{"formula": "monoclinic HfO2", "case": "silicon–tin complex (Si_Hf–Sn_Hf), global-minimum configuration found for each charge state", "xc": "DD-r2SCAN", "remark": "not checked against measurements", "lowest eigenvalue of the elastic dipole tensor in charge state -2, with the Fermi level at the VBM (positive for lattice expansion) [eV]": 0.3, "middle eigenvalue of the elastic dipole tensor, charge state -2, E_F at the valence band maximum (positive for lattice expansion) [eV]": 19.6, "maximum eigenvalue of the elastic dipole tensor P_ij for q = -2 and E_F = E_VBM (positive = expansive) [eV]": 27.9}